DFT results

CuGaCd (Pmmm), -0.75% isotropic strain within the (001) plane by PBEsol → theoretical band gap 0.0 eV
IrIn (Pm-3m), +2% biaxial strain in the (001) plane by WC → electronic DOS in a window of about ±0.2 eV centered on the Fermi energy 0.584 states/eV per atom, average electron speed at the Fermi level 3.623 10⁵ m/s